Calculated properties

With r2SCAN meta-GGA, we obtain for RhAl4Ge [I41/amd] a compression modulus of 105 GPa. With r2SCAN meta-GGA, we obtain for Rb₂TlScF₆ [No. 148] a me* of 1.90 m₀. Calculations on MgPtGe₂ [No. 63] with r2SCAN meta-GGA yield a Pt 5d electron count per atom (filled states) of 9.0, an EF-referenced center of mass of the occupied Pt 5d partial DOS of -4.51 eV, a Ge 4s electron count per atom (filled states) of 1.6, an EF-referenced center of mass of the occupied Ge 4s partial DOS of -8.90 eV, a Ge 4p electron count per atom (filled states) of 3.0 and an EF-referenced center of mass of the occupied Ge 4p partial DOS of -4.23 eV. With r2SCAN meta-GGA, we obtain for K₃BiO₄ [No. 2] an O 2p electron count per atom (filled states) of 5.1 and a centroid of the occupied O 2p PDOS (E_VBM = 0) of -1.17 eV. Calculations on NaInNpCl₆ [No. 163] with r2SCAN+U yield a formation energy relative to the convex hull of 120 meV/atom and a mass density of 3.37 g/cm^3. With r2SCAN+U, we obtain for Ba₂BiCu₄O₈ [No. 65] a Bi NQCC (absolute value) of 49.2 MHz and a position of the highest-frequency peak in the bismuth NQR spectrum of 8.11 MHz. Calculations on Mg₂NiAg [No. 123] with r2SCAN meta-GGA yield a worst-axis resistivity scaling figure of merit ρ0 × λ of 11.1 ×10⁻¹⁶ Ω m². Calculations on C₂₈H₁₆N₁₀NiS₄ [No. 82] with r2SCAN+rVV10 yield a me* of 2.50 m₀. With r2SCAN meta-GGA, we obtain for Mg₃Au₄Ga₇ [No. 12] an Au 5d electron count per atom (filled states) of 9.6, an EF-referenced center of mass of the occupied Au 5d partial DOS of -5.58 eV, a Ga 4s electron count per atom (filled states) of 1.3, an EF-referenced center of mass of the occupied Ga 4s partial DOS of -6.46 eV, a Ga 4p electron count per atom (filled states) of 2.4 and an EF-referenced center of mass of the occupied Ga 4p partial DOS of -4.03 eV. With r2SCAN+U+rVV10, we obtain for Cu2MnBr4 [I-42m] an effective density of states in the valence band at 300 K of 7.8e+19 cm^-3, a VB1–VB2 splitting in the spin channel of the VBM of 0.00 eV and an energy distance to the opposite-spin VBM of 0.16 eV. Calculations on BaCa3Pt [Pmn21] with r2SCAN+rVV10 yield a Ba 5p electron count per atom (filled states) of 6.0, an EF-referenced center of mass of the occupied Ba 5p partial DOS of -14.35 eV, a Pt 5d electron count per atom (filled states) of 9.5 and an EF-referenced center of mass of the occupied Pt 5d partial DOS of -3.32 eV. Calculations on NbWSi₄ [No. 12] with r2SCAN meta-GGA yield a Fermi-level density of states g(EF) in the presence of SOC of 0.25 per eV per atom and an atomization energy per atom with SOC of 5.79 eV per atom. With r2SCAN+rVV10, we obtain for K₄Au₂BiAs [No. 38] a nearest-neighbour Au–As distance of 2.50 angstrom, a nearest-neighbour Au–Bi distance of 2.74 angstrom, a first-neighbor distance r(K–K) of 3.36 angstrom and a nearest-neighbour K–As distance of 3.41 angstrom. With r2SCAN meta-GGA, we obtain for La₃RhAu₂ [No. 12] a mean Bader basin volume V_Bader of La of 23.3 Å³, a mean Bader basin volume V_Bader of Rh of 31.1 Å³ and a mean Bader basin volume V_Bader of Au of 34.8 Å³. Calculations on Y₃TaRu₄ [No. 123] with r2SCAN meta-GGA yield a C_abs/V of a small sphere in water (400–700 nm) of 14 μm²/μm³ and a C_abs/V of a small sphere in water (700–1350 nm) of 5.9 μm²/μm³. With r2SCAN meta-GGA, we obtain for NaCm₂F₈ [No. 12] a Cm–F nearest-neighbor distance of 2.27 angstrom, a nearest-neighbour Na–F distance of 2.27 angstrom and a first-neighbor distance r(F–F) of 2.35 angstrom.